Calculated properties

## orthorhombic HgAg2SI2 (Cmc21)
DFT-HSE06 results
directionally averaged hole effective mass (harmonic mean): 2.156 m_0

## tetragonal Cu2Pt2Y(100) (I4/mmm), 5.6 Å thick
DFT-PBEsol results
WF: 3.9 eV

## tetragonal Mn4V5Ti(110) (P4/mmm), 8.1 Å thick
DFT (LDA) results
electronic density of states near the Fermi level (within about 0.2 eV): 0.978 states/eV per atom

## monoclinic MoWSSe3 (P2/m), Se-site As (site 3 of 3), 1-in-12 replacement
rVV10 results
theoretical maximum bandgap in the neighbourhood of the Fermi energy: 0.626 eV
theoretical HOMO-LUMO energy gap ΔEHL: 0.000 eV

## tetragonal Al3Fe4Mn(110) (P4/mmm), 7.9 Å thick
DFT-HSE06 results
magnetic moment: 1.7 μB per atom

## trigonal GaCu2Y3Mg3 (P31m), neutral Ga antisite on the Y site, 27-atom supercell
DFT-HSE06 results
electronic density of states near the Fermi level (within about 0.4 eV): 0.532 states/eV per atom

## Ba3Mg2In7 (C2/m), neutral In vacancy (7-fold site), 36-atom cell
DFT-r2SCAN results
mean outward NN displacement Δr around the defect: -0.037 angstrom
largest displacement of a host atom: 0.151 angstrom

## tetragonal Sn2NiCu2Ag3 (P-4m2), Ni-site Au, 1-in-4 replacement
DFT-r2SCAN results
unit-cell edge length a: 4.006 angstrom
c-axis lattice parameter: 8.207 angstrom
⟨d⟩ from the doped site to its 12 NNs: 2.883 angstrom
change in average atomic volume: 1.849 %

## rhombohedral ordered MgS0.5Te0.5(11-20) (R3m), 12.8 Å thick
DFT-HSE06 results
mean distance to the closest neighbouring atom: 2.502 angstrom
film thickness (nucleus to nucleus): 11.69 angstrom
minimum interatomic distance: 2.361 angstrom

## monoclinic GaY6Te5 (C2/m)
DFT-HSE06 results
theoretical Eg: 0.0 eV

## triclinic Mo2TlO2Cl7 (P-1), neutral Mo self-interstitial, 24-atom supercell
DFT-PBEsol results
largest displacement of a host atom: 0.916 angstrom

## orthorhombic CuHf3C(110) (Cmcm), 9.5 Å thick
DFT-r2SCAN results
surface energy: 2.5 J m⁻²

## trigonal ZnCd2SeTe2 (P3m1), Te-site I (site 3 of 4), 1-in-16 replacement
DFT-r2SCAN results
theoretical maximum bandgap in the neighbourhood of the Fermi energy: 0.888 eV
theoretical HOMO-LUMO energy gap ΔEHL: 0.000 eV

## spinel VMg2O4, O-site P, 1-in-16 replacement
PBEsol+U results
electronic density of states near the Fermi level (within about 0.4 eV): 0.169 states/eV per atom
spin polarization near the Fermi level: 71.37 %
net spin magnetisation per cell: 3 μB
largest single-site spin moment (m_max): 1.332 μB

## cubic TaSi3Ge4 (P-43m)
PET-OMat-S (machine-learned potential) results
cell volume per atom: 23 Å³/atom

## Hf2N2O (P21/m), (010) surface, 5.1 Å film
DFT-HSE06 results
IP: 4.6 eV

## monoclinic Cd2MgCl6 (C2/m), sheet, 2 monolayers
r²SCAN+D3(BJ) results
CBM effective mass: 0.46 m_0

## tetragonal SnPd2Sc2(100) (P4/mbm), 7.5 Å thick
DFT-HSE06 results
electronic density of states near the Fermi level (within about 0.2 eV): 0.353 states/eV per atom

## orthorhombic MgSr2Sb2 (Cmc21)
PET-MAD-S 1.6+D3(BJ) (machine-learned potential) results
cell volume per atom: 33 Å³/atom

## tetragonal GaNi2V(110) (P4/mmm), 5.6 Å thick
DFT-r2SCAN results
surface energy: 2.0 J m⁻²

## cubic Al2Sc6O (Fm-3m)
SevenNet-0 (machine-learned potential) results
ν_VRH: 0.337
vL (polycrystal): 6.657 km s⁻¹
transverse sound velocity vt of the polycrystalline aggregate: 3.304 km s⁻¹
elastic Debye temperature θD: 416.5 K

## CaHgO2 (P63/mmc), (11-20) surface, 3.6 Å film
HISS results
theoretical Eg: 5.1 eV

## wurtzite indium(III) phosphide, In-site Mo, 1-in-18 replacement
r²SCAN+rVV10 results
net spin magnetisation per cell: 1 μB
largest single-site spin moment (m_max): 0.661 μB

## rhombohedral Fe4Mn3 (R3m), Fe-site Ru (site 1 of 4), Ru doping level: 25%
DFT-r2SCAN results
remark: not the ground state; doubtful: the cells may be in different spin or electronic states, so their differences needn't come from the stated change
electronic density of states near the Fermi level (within about 0.4 eV): 0.861 states/eV per atom